Simulation summary

crystal & symmetry & case & method & remark & calculated VBM–CBM gap [eV] \\
\hline
RbBa2TaO5 & Immm & - & HSE06 & - & 4.82 \\
MgZrPd2 & - & (110) film, about 9 Å thick, with Sn for the outermost Mg & optB86b-vdW & - & 0.00 \\
Fe2Ge & P-62m & - & r²SCAN & - & 0.00 \\
ordered Mg$_{0.5}$Hg$_{0.5}$S & Pmn2$_{1}$ & - & WC & - & 1.19 \\
Ag$_{3}$AuS$_{2}$ & Ibam & - & r²SCAN+D3(BJ)-ATM & doubtful: it relaxed to a cell whose proportions differ from the given one's by over 8% & 0.97 \\
ZrV$_{3}$C$_{4}$ & R-3m & - & vdW-DF3-opt1 & - & 0.00 \\
magnesium diboride & - & (10-11)-cut slab, around 11 angstroms thick, outermost magnesium swapped out for gold & HSE06 & - & 0.00 \\
TiAg2 & P6/mmm & (10-11) surface, 11.1 Å film & HSE06 & - & 0.00 \\
Ag$_{2}$CrO$_{2}$ & - & (10-10)-cut slab, ~10 Å thick & vdW-DF-cx & - & 0.00 \\
Ir$_{3}$Zn & P-6m2 & - & HSE06 & - & 0.00 \\
MnHfF6 & R-3 & (10-10) surface, 6.7 Å film & PBEsol & - & 2.62 \\
CuZnAs & P-3m1 & (0001) surface, 21.6 Å film & HSE06 & - & 0.00 \\
Nb2Co & - & (101) film, about 10 Å thick, with Ni for the outermost Co & PBEsol & - & 0.00 \\
ordered Al$_{0.75}$Ga$_{0.25}$P$_{0.5}$As$_{0.5}$ & I4/mmm & - & HSE06 & - & 0.00 \\
Sr$_{2}$Ca$_{2}$Zn$_{3}$ & R-3m & - & HSE12 & - & 0.00 \\
AgAl6 & I4/mmm & (101) surface, 8.6 Å film & TASK & - & 0.00 \\